Calculated properties

tetragonal Sc2FeGe4Sn2 (I4/mmm, tetragonal) by HSE06 hybrid DFT -> volume per atom 19 Å^3/atom
cubic CaInF6 (Fm-3m, cubic) by SCAN+rVV10 -> volume per atom 20 Å^3/atom
orthorhombic VRuCoAg (Pmmm, orthorhombic) by GGA-PBEsol (remark: doubtful) -> N(E) within ~0.2 eV of E_F 0.737 states/eV per atom, Fermi velocity averaged over the Fermi surface 2.651 10⁵ m/s, DOS spin polarization near E_F -54.86 %, Hill shear modulus 110.0 GPa, aggregate Young's modulus Y (VRH) 283.0 GPa, maximum spin magnetic moment on a single atom 1.078 μB
orthorhombic Ga4InAs2Sb3 (Imm2, orthorhombic) by r2SCAN meta-GGA -> volume per atom 27 Å^3/atom